First-principles data

We ran DD-RSH-CAM on Bi on In's site in InAl7N8 (Cm) (an ordered alloy) and found that its shortest Bi–N separation, defect charge -1 is 2.20 Å and its displacement of Bi from the lattice site in charge state -1 is 0.27 Å. When a Bi dopant on an Al site in w-AlN is calculated with DD-RSH-CAM, the shortest Bi–N separation, defect charge +2 is 2.06 Å, the displacement of Bi from the lattice site in charge state +2 is 0.01 Å, the shortest Bi–N separation, defect charge +1 is 2.15 Å, the displacement of Bi from the lattice site in charge state +1 is 0.01 Å, the shortest Bi–N separation, defect charge 0 is 2.21 Å and the displacement of Bi from the lattice site in charge state 0 is 0.07 Å. We ran DD-RSH-CAM on a Bi dopant on a Si site in β-Si₃N₄ and found that its shortest Bi–N separation, defect charge +1 is 2.00 Å, its displacement of Bi from the lattice site in charge state +1 is 0.11 Å, its shortest Bi–N separation, defect charge -1 is 2.12 Å, its displacement of Bi from the lattice site in charge state -1 is 1.81 Å, its shortest Bi–N separation, defect charge -2 is 2.15 Å and its displacement of Bi from the lattice site in charge state -2 is 1.99 Å.